Calculated properties

Compound, Symmetry, Case, Method, Remark, Result
tetragonal MnPdP, #129, "(100) facet, film thickness 7.3 Å", HSE06, -, calculated band gap 0.00 eV
spinel GeCu2O4, -, "P_Cu defect, 1 in every 8 substituted", GAM, "doubtful: the moment doesn't fit the electron count, so bands are partly filled on this k-mesh", total spin magnetic moment of the cell 0.597 μB; maximum spin magnetic moment on a single atom 0.470 μB
cubic Sr2OsH6, #225, -, PET-OMAD-S (machine-learned potential), -, V/N 11.9 Å³/atom
hexagonal Sc5Si3, #193, "Gd_Sc defect (8-fold site), 1 in every 20 substituted", r2SCAN, -, ΔE_sub 0.70 eV
monoclinic ordered SnS0.25Se1.75, #8, "2D form, 1L", rVV10, doubtful, average electron effective mass 0.34 m0
orthorhombic MgNiIn, #62, "(100) facet, film thickness 4.3 Å", HSE12s+SOC, doubtful: it includes the strain energy of another functional's geometry, specific surface energy 1.02 J/m^2
tetragonal NbAu4Ag, #123, "(110) facet, film thickness 8.1 Å", r2SCAN, -, electron work function 4.66 eV
orthorhombic Mg3PtPd, #63, -, PBEsol, -, density of states within about 0.2 eV of the Fermi energy 0.363 states/eV per atom
MgCr5Se8, I-4m2, "Mo substituting for Cr (4-fold site), 1 in 10", PBEsol+DMFT, -, largest persistent d-electron local moment in the paramagnet 4.503 μB; largest instantaneous d-shell magnetic moment 4.565 μB
cubic Hg3S2F2, #199, "V_Hg^0 defect, 28-atom cell, chemical potentials of the pure elements", r2SCAN, "doubtful: the cell, or its vacuum, may be too small for this result", ΔEf 1.84 eV
orthorhombic Pb4SnS3Se2, #44, "(010) facet, film thickness 11.9 Å", r2SCAN, -, electron affinity 3.08 eV
trigonal V3WAl2C2, #156, -, r2SCAN, -, density of states within about 0.2 eV of the Fermi energy 0.540 states/eV per atom
orthorhombic MoIr2Rh, #63, "Cu_Rh defect, 1 in every 8 substituted", PBEsol, -, ΔE_sub 1.12 eV
cubic ordered Zr0.5Ti0.5Zn2, #216, "Ti_Zr^0 defect, 24-atom cell, chemical potentials of the pure elements", AM05, doubtful: it includes the strain energy of another functional's geometry, ΔEf 0.46 eV
Zr4Co, Ibam, -, EAM (force field), -, Hill-averaged shear modulus GH 28.19 GPa; Young's modulus E in the Hill approximation 77.95 GPa; VRH Poisson's ratio 0.383; polycrystalline longitudinal sound velocity 4.632 km/s; polycrystalline shear wave velocity 2.018 km/s; elastic Debye temperature θD 248.6 K
MoO3-II, #11, "Ge_Mo defect, 1 in every 8 substituted", HSE06, doubtful: it includes the strain energy of another functional's geometry, ΔE_sub 5.87 eV